Calculated properties

When Ni2GeSi in Pmm2 (-1% uniaxial strain along [100]) is calculated with GGA-PBEsol, the calculated energy gap is 0.0 eV.
When the tantalum vanadium carbide Ta2VC3 in P-6 (on the lattice of Ta2VN3) is calculated with DFT-LDA, the calculated energy gap is 0.0 eV.
When the rubidium bromide RbBr in Fm-3m (on the lattice of RbI) is calculated with HSE06@PBE, the calculated energy gap is 4.9 eV. Experiment gives unstrained RbBr (rocksalt, Fm-3m) a band gap of 7.4 eV.
We ran GGA-PBEsol on Heusler FeCo2In in Fm-3m (-2% uniaxial strain along [111]) and found that its calculated energy gap is 0.0 eV.
We ran PBE+D3(BJ) on wurtzite ZnO in P63mc and found that its calculated energy gap is 0.8 eV. In the lab, it shows a band gap of 3.37 eV (300 K).
When W3NbO8 in P2/m (on the lattice of Ti3NbO8) is calculated with r²SCAN, the calculated energy gap is 0.0 eV.
When intermetallic Ta2AuAg in Pmmm is calculated with r²SCAN, the calculated energy gap is 0.0 eV.
We ran HSEsol on BaTiO3 in Amm2 (+1% uniaxial strain along [010]) and found that its calculated energy gap is 3.8 eV. Measurements on unstrained BaTiO3 (perovskite, P4mm) find a band gap of 3.3 eV (approximate).
We ran HSE06@PBE on ZnSiO3 in R32 and found that its calculated energy gap is 4.9 eV.
We ran TPSS on Sn2SSe in R-3m (-3% biaxial strain in the (10-10) plane) and found that its calculated energy gap is 0.0 eV.
We ran GGA-PBEsol on intermetallic MnCo2Pd in Pmm2 (on the lattice of MnCo2Ni) and found that its calculated energy gap is 0.0 eV.
When TiNbGe2 in Amm2 (+0.75% biaxial strain in the (100) plane) is calculated with DFT-LDA, the calculated energy gap is 0.0 eV.
We ran GGA-PBEsol on intermetallic AgCuPtSn in F-43m and found that its calculated energy gap is 0.0 eV.
We ran GGA-PBEsol on SiGe in Pmma and found that its calculated energy gap is 0.3 eV. In the lab, Si0.5Ge0.5 (alloy, amorphous) shows an optical gap of 1.45 eV (film, hydrogenated a-Si,Ge:H, about 50 at.% Ge, glow discharge, Tauc plot).
When the lutetium lead oxide Lu2Pb2O7 in Fd-3m is calculated with GGA-PBE, the calculated energy gap is 1.0 eV.
We ran r²SCAN on LiNbO3-type LiTaO3 (started as R3c) and found that its calculated energy gap is 4.2 eV. Measurements on it find a band gap of 4.7 eV.
We ran WC on YRu3GaBi in P-6m2 and found that its calculated energy gap is 0.0 eV.
We ran HSE06@PBE on BaNCSCl in P21/m (+1.5% uniaxial strain along [010]) and found that its calculated energy gap is 5.3 eV.
We ran GGA-PBEsol on the hafnium niobium titanium oxide HfNb2TiO8 in Cmm2 (+3% biaxial strain in the (010) plane) and found that its calculated energy gap is 0.0 eV.
When the hafnium tin oxide HfSnO4 in R-3m is calculated with LAK, the calculated energy gap is 3.3 eV.
We ran WC on α-CsPbI3 and found that its calculated energy gap is 1.2 eV.
We ran GGA-PBE on intermetallic Ag2CoSn in Pm and found that its calculated energy gap is 0.0 eV.
When the zinc scandium aluminum oxide Zn2Sc3AlO8 in R-3m (-1% biaxial strain in the (0001) plane) is calculated with DFT-LDA, the calculated energy gap is 3.3 eV.
We ran HSE06@PBE on the potassium platinum palladium carbide K4PtPdC4 in P-3m1 and found that its calculated energy gap is 2.1 eV.